Calculated properties

Task: estimate the AMSET without the carriers' screening of phonons (r2SCAN's bands fitted to HSE06's, with spin-orbit coupling) result for KSnSb (P63mc) (temperature: 600, bands: hse06, carriers: electrons, doping: 19).
Answer: AMSET-calculated electron mobility μe at 600 K 109 cm²/(V s), AMSET electron mobility along the second-best axis at 600 K 135 cm²/(V s), POP share of the total electron scattering rate at 600 K (pure crystal) 83 %, polar optical phonon scattering rate of electrons in the pure crystal at 600 K 50.2 per ps, μe (n = 10¹⁹ cm⁻³, 600 K, AMSET) 88 cm²/(V s) and electrical conductivity σ calculated with AMSET for 10¹⁹ cm⁻³ electron doping at 600 K 141 S/cm

Task: estimate the AMSET without the carriers' screening of phonons (r2SCAN's bands fitted to HSE06's, with spin-orbit coupling) result for the copper magnesium oxide Cu₂MgO₄ (#141).
Answer: AMSET-calculated electron mobility μe at 600 K 6 cm²/(V s), maximum n-type power factor at 600 K (AMSET) 15.8 μW/(cm K²), S (AMSET, ne = 10¹⁹ cm⁻³, T = 600 K) -532 uV/K, zT_max (n-type, 600 K, assumed κ_lat) 0.61, AMSET electron mobility along the second-best axis at 600 K 9 cm²/(V s) and polar optical phonon scattering rate of electrons in the pure crystal at 600 K 235.7 per ps

Q: What does AMSET without the carriers' screening of phonons (r2SCAN's bands fitted to HSE06's, with spin-orbit coupling) give for the strontium bismuth telluride Sr₄Bi₂Te (#122) (temperature: 600, bands: hse06, carriers: electrons, doping: 19)?
A: The AMSET-calculated electron mobility μe at 600 K is 109 cm²/(V s), the AMSET electron mobility along the second-best axis at 600 K is 75 cm²/(V s), the POP share of the total electron scattering rate at 600 K (pure crystal) is 97 %, the polar optical phonon scattering rate of electrons in the pure crystal at 600 K is 88.7 per ps, the μe (n = 10¹⁹ cm⁻³, 600 K, AMSET) is 68 cm²/(V s) and the electrical conductivity σ calculated with AMSET for 10¹⁹ cm⁻³ electron doping at 600 K is 108 S/cm.

Task: estimate the AMSET without the carriers' screening of phonons (r2SCAN's bands fitted to HSE06's, with spin-orbit coupling) result for the indium sulfide In₄S₃ (#58) (temperature: 600, bands: hse06, carriers: electrons, doping: 19).
Answer: AMSET-calculated electron mobility μe at 600 K 49 cm²/(V s), AMSET electron mobility along the second-best axis at 600 K 48 cm²/(V s), POP share of the total electron scattering rate at 600 K (pure crystal) 98 %, polar optical phonon scattering rate of electrons in the pure crystal at 600 K 140.5 per ps, μe (n = 10¹⁹ cm⁻³, 600 K, AMSET) 47 cm²/(V s) and electrical conductivity σ calculated with AMSET for 10¹⁹ cm⁻³ electron doping at 600 K 76 S/cm